DFT results

A (010)-oriented surface of orthorhombic YScInN₃ (Pmmn, orthorhombic) (t_film = 4.7 Å) was studied in HISS, where its calculated electronic band gap equals 2.8 eV.

P substituting for N in Sc8C4N (R-3m) (1 in 4) was studied in HLE17 (remark: doubtful: the average over energy may be far from the value at the Fermi level itself, and can even change the other way), where its N(E) within ~0.4 eV of E_F equals 0.608 states/eV per atom.

The (100) surface of Pd4AuIn (C2/m) (12.6 Å film) was studied in DFT-LDA (remark: doubtful: it includes the strain energy of another functional's geometry), where its surface energy γ equals 1.9 J/m^2.

Within DFT (PBEsol), RaSb2O6 (P-31m) (remark: without LO-TO splitting) is found to have a highest Γ-point phonon frequency of 632 cm⁻¹.

A neutral missing Ti atom (V_Ti) (site 3 of 4) in orthorhombic Ti₆NbBi (Amm2, orthorhombic) (relative to the pure elements, supercell of 32 atoms) was studied in PET-OMat-S (machine-learned potential), where its energy of formation equals 1.6 eV.

Within PBEsol0, tetragonal ordered Cd₀.₂₅Hg₀.₇₅Te (P4̄m2, tetragonal) is found to have a calculated maximum gap around the Fermi energy of 0.625 eV and a calculated energy separation between the highest filled and lowest empty states of 0.625 eV.

Within DFT (PBEsol), monoclinic In₂BiSe₃S (C2/m, monoclinic) is found to have a cell volume per atom of 28 Å³/atom.

Within BEEF-vdW, a (112̄0)-oriented surface of rhombohedral Ba₂AuN (R3m, rhombohedral) (t_film = 7.9 Å) is found to have an ionization potential of 2.9 eV.

Within HSE06 hybrid DFT, a neutral missing Cs atom (V_Cs) (11-fold site) in orthorhombic Cs₂Sb (Pnma, orthorhombic) (48-site supercell) is found to have a calculated maximum gap around the Fermi energy of 0.559 eV and a cell spin magnetic moment of 1 μ_B.

Au at the Sn position (Au_Sn) (next to 3 S and 3 Se) in triclinic Pb₃Sn₃S₄Se₂ (P1̄, triclinic) (1 of 9 replaced) was studied in DFT (PBEsol), where its substitution energy E_sub equals 1.4 eV.

I at the Br position (I_Br) (site 1 of 2) in rhombohedral Ag₂SnGeBr₆ (R3, rhombohedral) (1 of 18 replaced) was studied in SG4, where its calculated maximum gap around the Fermi energy equals 1.859 eV and its calculated energy separation between the highest filled and lowest empty states equals 1.859 eV.

A (100)-oriented surface of tetragonal EuGa₂Al₂ (I4/mmm, tetragonal) (t_film = 4.2 Å) was studied in DFT (PBEsol), where its near-E_F spin polarization equals 57.11 % and its maximum local spin moment equals 6.870 μ_B.

Within HSE06 hybrid DFT, the (100) surface of CaAgCuSi2 (I-4m2) (8.2 Å film) (remark: doubtful: it includes the strain energy of another functional's geometry) is found to have a surface energy γ of 1.1 J/m^2.

Within HSE03, a freestanding sheet of monoclinic Sc₂Bi₂Sb₂Te₉ (Cm, monoclinic) (number of layers: 2) is found to have a calculated electronic band gap of 1.1 eV.

Within OFR2, Cs2AgAuCl6 (I4/mmm) (remark: doubtful: it includes the strain energy of another functional's geometry) is found to have a formation energy of -1.2 eV/atom.

A neutral La interstitial in La2ZnO2 (I4/mmm) (25-atom cell) was studied in r2SCAN meta-GGA, where its max. displacement of host atoms equals 2.549 angstrom.